First-principles data

## a Si vacancy with added 4 H near the interface of SiO2 on Si(001) (model 3), 3.4 Å into the Si from interface 1
HISS results
remark: one site in one model; a nearby site is lower; a lower state of another sort isn't counted; includes a wider rearrangement of the stack; not checked against measurements
energy required to remove 4 H as free atoms, with the charge staying at 0: 12.43 eV
binding energy (positive if bound) relative to 4 free H atoms (Fermi level at the VBM of Si): 12.43 eV
binding energy (positive if bound) relative to 4 free H atoms (Fermi level at mid-gap of Si): 12.43 eV